DFT results

r2SCAN+rVV10 run on C12H8INO2 (Fdd2) finished: electrons per atom (filled shells, C 2p) = 2.8, band centre from the valence band top (filled shells, C 2p) = -4.92 eV, electrons per atom (filled shells, H 1s) = 0.7, band centre from the valence band top (filled shells, H 1s) = -6.05 eV, electrons per atom (filled shells, O 2p) = 4.4, band centre from the valence band top (filled shells, O 2p) = -3.93 eV
DFT-r2SCAN run on intermetallic Ca2Cu3AgSn4 (P-4m2) finished: electrons per atom (filled shells, Sn 5p) = 3.4, band centre from the Fermi level (filled shells, Sn 5p) = -2.75 eV
r2SCAN+rVV10 run on Y3Te2S2 (C2/m) finished: electrons per atom (filled shells, Y 4d) = 2.0, electrons per atom (filled shells, Te 5s) = 1.7, band centre from the Fermi level (filled shells, Te 5s) = -11.67 eV, electrons per atom (filled shells, Te 5p) = 4.5, band centre from the Fermi level (filled shells, Te 5p) = -3.16 eV, electrons per atom (filled shells, S 3p) = 4.7
r2SCAN+rVV10 run on C41H35FeNP2 (P1) finished: electrons per atom (filled shells, N 2p) = 3.6, band centre from the valence band top (filled shells, N 2p) = -3.93 eV, electrons per atom (filled shells, H 1s) = 0.7, band centre from the valence band top (filled shells, H 1s) = -6.87 eV, electrons per atom (filled shells, Fe 3d) = 6.9, band centre from the valence band top (filled shells, Fe 3d) = -1.32 eV
r2SCAN+U run on SrLaCoMnO6 (Cm) finished: electrons per atom (filled shells, Mn 3d) = 4.8, band centre from the valence band top (filled shells, Mn 3d) = -3.90 eV, electrons per atom (filled shells, O 2p) = 5.0, band centre from the valence band top (filled shells, O 2p) = -2.44 eV
r2SCAN+rVV10 run on Ag2AlGeSe4 (I-4) finished: electrons per atom (filled shells, Se 4p) = 4.6, band centre from the Fermi level (filled shells, Se 4p) = -3.86 eV
DFT-r2SCAN run on Tl2PbCr2O8 (thallium lead chromium oxide) (R-3m) finished: electrons per atom (filled shells, Pb 6p) = 0.7, band centre from the valence band top (filled shells, Pb 6p) = -3.51 eV, electrons per atom (filled shells, Cr 3d) = 3.9, band centre from the valence band top (filled shells, Cr 3d) = -3.91 eV, electrons per atom (filled shells, O 2p) = 4.7, band centre from the valence band top (filled shells, O 2p) = -2.42 eV
r2SCAN+U run on Fe2V3Sb(PO4)6 (P1) finished: electrons per atom (filled shells, Sb 5p) = 1.1, band centre from the valence band top (filled shells, Sb 5p) = -8.90 eV, electrons per atom (filled shells, P 3p) = 1.0, band centre from the valence band top (filled shells, P 3p) = -6.91 eV, electrons per atom (filled shells, O 2p) = 5.0, band centre from the valence band top (filled shells, O 2p) = -4.75 eV